{"compound": "zinc-blende InP", "space_group": "F-43m", "system": "vacancy of P, charge +2, spin 1/2, about C3v symmetry, nucleus: P with 4 In at 2.55 to 2.56 Å, 6.27 Å from the atom with the most spin, mean of 6 alike", "method": "HSE06", "remark": "this charge is never the stable one; the isotropic part lacks core polarization", "eigenvalue of A(³¹P) closest to zero [MHz]": 10.5, "³¹P hyperfine parameter A_yy (principal value of intermediate magnitude) [MHz]": 10.8, "largest-magnitude eigenvalue of A(³¹P) [MHz]": 13.7}
{"compound": "β-Si3N4", "space_group": "P63/m", "system": "P on Si's site next to a vacancy of N, charge -1, spin 1/2, on the N site with 3 Si at a mean 1.74 Å, about C1 symmetry, nucleus: P with 3 N at 1.74 to 1.78 Å, part of the defect and with the most spin", "method": "HSE06", "remark": "this charge is never the stable one; the isotropic part lacks core polarization", "eigenvalue of A(³¹P) closest to zero [MHz]": -69.5, "³¹P hyperfine parameter A_yy (principal value of intermediate magnitude) [MHz]": -211, "largest-magnitude eigenvalue of A(³¹P) [MHz]": -229}
{"compound": "zinc-blende gallium phosphide", "space_group": "F-43m", "system": "v_P center, charge -2, spin 1/2, about C2 symmetry, nucleus: P with 4 Ga at 2.36 to 2.39 Å, 6.39 Å from the atom with the most spin, mean of 2 alike", "method": "HSE06", "remark": "this charge is never the stable one; the isotropic part lacks core polarization", "eigenvalue of A(³¹P) closest to zero [MHz]": 62.4, "³¹P hyperfine parameter A_yy (principal value of intermediate magnitude) [MHz]": 64.3, "largest-magnitude eigenvalue of A(³¹P) [MHz]": 72.2}